Calculated properties

crystal & space group & theory & remark & result \\
\hline
Ag7In(P2O7)4 & C2 & r2SCAN & the magnetic order is undecided & largest atomic moment 0.46 μB; magnetisation 0.00 T \\
Mn2Co4GaGe & R-3m & r2SCAN & - & largest atomic moment 3.05 μB; magnetisation 1.18 T; size of the spin polarisation at Fermi level 56 %; lead of parallel spins over the best other order 89 meV per magnetic atom \\
Fe7Pd6 & Pbam & r2SCAN & - & largest atomic moment 3.08 μB; magnetisation 1.48 T; size of the spin polarisation at Fermi level 48 %; lead of parallel spins over the best other order 68 meV per magnetic atom \\
Ni2Pd & I4/mmm & r2SCAN & - & largest atomic moment 0.88 μB; magnetisation 0.59 T; size of the spin polarisation at Fermi level 69 %; lead of parallel spins over the best other order 15 meV per magnetic atom \\
FeCoSn2 & P2/m & r2SCAN & - & largest atomic moment 2.83 μB; magnetisation 0.00 T; size of the spin polarisation at Fermi level 0.00 %; lead of parallel spins over the best other order -23 meV per magnetic atom \\
Mn2Fe3Al3 & Cm & r2SCAN & - & largest atomic moment 3.43 μB; magnetisation 0.00 T; size of the spin polarisation at Fermi level 0.00 %; lead of parallel spins over the best other order -21 meV per magnetic atom \\
Zn16PO15 & Cm & B3LYP & - & largest atomic moment 0.30 μB; magnetisation 0.00 T; lead of parallel spins over the best other order -1 meV per magnetic atom \\
Ca8InCr7F40 & P-1 & r2SCAN+U & the magnetic order is undecided & largest atomic moment 2.38 μB; magnetisation 0.04 T; lead of parallel spins over the best other order -1 meV per magnetic atom \\
MgScCrS4 & Imma & r2SCAN & - & largest atomic moment 2.79 μB; magnetisation 0.00 T; lead of parallel spins over the best other order -5 meV per magnetic atom \\
4Hb-tantalum disulfide & P63/mmc & r2SCAN & - & largest atomic moment 0.29 μB; magnetisation 0.00 T; size of the spin polarisation at Fermi level 0.00 %; lead of parallel spins over the best other order -26 meV per magnetic atom \\
Zr5N6 & P63/mcm & r2SCAN & - & largest atomic moment 0.13 μB; magnetisation 0.00 T; size of the spin polarisation at Fermi level 0.00 %; lead of parallel spins over the best other order -12 meV per magnetic atom \\
Rh4Pt5 & I4/mmm & r2SCAN & - & largest atomic moment 0.83 μB; magnetisation 0.43 T; size of the spin polarisation at Fermi level 28 %; lead of parallel spins over the best other order 9 meV per magnetic atom \\